We ran DFT (r2SCAN) on the (0001) surface of ScMn6Ge6 [P6/mmm] and found that its E$_{surf}$ is 1.57 J m-2.
We ran DFT (r2SCAN) on the (11-21) Al$_9$Fe$_2$Ba surface [P6/mmm] and found that its E$_{surf}$ is 1.33 J m-2.
We ran DFT (r2SCAN) on the (021) surface of InAl7N8 [Cm] and found that its E$_{surf}$ is 2.16 J m-2.
When the (100) surface of Ca3Al2P4 [C2/c] is calculated with r²SCAN+rVV10, the E$_{surf}$ is 0.89 J m-2.
When the (10-11) Zr$_3$Pb$_4$TeO$_{13}$ surface [R3m] is calculated with r²SCAN+rVV10 (remark: may be polar), the E$_{surf}$ is 1.15 J m-2.
We ran DFT (r2SCAN) on the (001) Y$_2$CaO$_4$ surface [Pnma] and found that its E$_{surf}$ is 0.92 J m-2.
When the (01-15) Co$_9$ZrSc$_2$ surface [R-3m] is calculated with DFT (r2SCAN), the E$_{surf}$ is 2.24 J m-2.
We ran DFT (r2SCAN) on the (111) GaOs surface [Pm-3m] and found that its E$_{surf}$ is 1.73 J m-2.
We ran DFT (r2SCAN) on the (100) WBaN$_3$ surface [C2/m] (remark: may be polar) and found that its E$_{surf}$ is 0.83 J m-2.
When the (102) ScSbTe$_3$ surface [Pnma] is calculated with r²SCAN+D4 (remark: may be polar), the E$_{surf}$ is 0.27 J m-2.
We ran DFT (r2SCAN) on the (130) Rh$_3$Te$_2$ surface [Cmcm] and found that its E$_{surf}$ is 0.69 J m-2.
When the (1-10) surface of HgC4F6 [P-1] is calculated with r²SCAN+rVV10, the E$_{surf}$ is 0.14 J m-2.
When the (110) CdYCsSe$_3$ surface [Cmcm] is calculated with r²SCAN+rVV10, the E$_{surf}$ is 0.54 J m-2.
When the (111) RuLaCa$_2$O$_6$ surface [Pc] is calculated with DFT (r2SCAN), the E$_{surf}$ is 1.22 J m-2.
We ran r²SCAN+rVV10 on the (100) chalcopyrite zinc tin antimonide surface and found that its E$_{surf}$ is 0.69 J m-2.
We ran DFT (r2SCAN) on the (103) surface of CaMgAl3 [I-4m2] and found that its E$_{surf}$ is 0.93 J m-2.